First-principles data

Calculations on Sn on C's site in 4H-SiC (space group P63mc) (4H polytype, hexagonal (h) C site, charge +1, 1 unpaired electron, no free-carrier scattering, 1e20 defects/cm³, averaged over directions) with PBEsol (partly with r2SCAN force constants) + T-matrix and Boltzmann transport (remark: the same calculation in r2SCAN missed its lab check on dopants that give free carriers; leaves out scattering by the defect's spin or reorientation; rough, as its electronic state depends on the k-points; sensitive to a small gap between the defect's levels) yield a lattice thermal conductivity at 300 K (with only the defect's mass change) of 149 W/(m K).